First-principles data

Within r²SCAN+U+rVV10, Ag3Co2Br8 (#12) is found to have a net magnetic moment μ of 0.40 μB/atom.

Within r2SCAN, Tl3PaV2S6 (#12) is found to have a net magnetic moment μ of 0.00 μB/atom.

Within r²SCAN+rVV10, AgMnTe2 (#1) is found to have a net magnetic moment μ of 0.00 μB/atom.

ScFe2GaC (#63) was studied in r2SCAN, where its net magnetic moment μ equals 0.00 μB/atom.

Within r²SCAN+rVV10, K3AcU2Te6 (#12) is found to have a net magnetic moment μ of 0.50 μB/atom.

Within r²SCAN+U, FeHP2O7 (#14) is found to have a net magnetic moment μ of 0.00 μB/atom.

Within r²SCAN+U, PbMgNiF6 (#163) is found to have a net magnetic moment μ of 0.00 μB/atom.

CoMnCrO4 (#74) was studied in r²SCAN+U, where its net magnetic moment μ equals 0.00 μB/atom.

RbTlCoBr4 (#11) was studied in r²SCAN+U+rVV10, where its net magnetic moment μ equals 0.00 μB/atom.

Within r²SCAN+U, NiFeF4 (#30) is found to have a net magnetic moment μ of 0.00 μB/atom.

Within r2SCAN, Rh2IrPt9 (#123) is found to have a net magnetic moment μ of 0.15 μB/atom.

Rb2Y2UTe6 (#12) was studied in r²SCAN+rVV10, where its net magnetic moment μ equals 0.00 μB/atom.